Computed values

[DD-RSH-CAM] Pb2ZrTiO6 (R3m), Rh on Pb's site, on the 3a site with 9 O neighbours at a mean 2.77 Å: d_min(Rh–O), q = 0 = 2.05 angstrom, off-center displacement of Rh (charge state 0) = 1.66 angstrom, d_min(Rh–O), q = -1 = 2.07 angstrom, off-center displacement of Rh (charge state -1) = 1.55 angstrom
[HSE06] ZrHfO4 (P21, No. 4), Rh substitutional on Hf, chemically ordered alloy: d_min(Rh–O), q = +2 = 1.81 angstrom, off-center displacement of Rh (charge state +2) = 0.35 angstrom, d_min(Rh–O), q = +1 = 1.80 angstrom, off-center displacement of Rh (charge state +1) = 0.32 angstrom, d_min(Rh–O), q = 0 = 1.95 angstrom, off-center displacement of Rh (charge state 0) = 0.29 angstrom
[DD-RSH-CAM] B-Nb2O5 (C2/c, No. 15), Rh substitutional on Nb: d_min(Rh–O), q = +2 = 1.75 angstrom, off-center displacement of Rh (charge state +2) = 0.28 angstrom, d_min(Rh–O), q = +1 = 1.74 angstrom, off-center displacement of Rh (charge state +1) = 0.26 angstrom, d_min(Rh–O), q = 0 = 1.74 angstrom, off-center displacement of Rh (charge state 0) = 0.22 angstrom
[HSE06] cubic TiSrO3 (Pm-3m, No. 221), Rh substitutional on Sr: d_min(Rh–O), q = +3 = 1.90 angstrom, off-center displacement of Rh (charge state +3) = 0.97 angstrom, d_min(Rh–O), q = +2 = 1.89 angstrom, off-center displacement of Rh (charge state +2) = 1.06 angstrom, d_min(Rh–O), q = +1 = 1.90 angstrom, off-center displacement of Rh (charge state +1) = 1.04 angstrom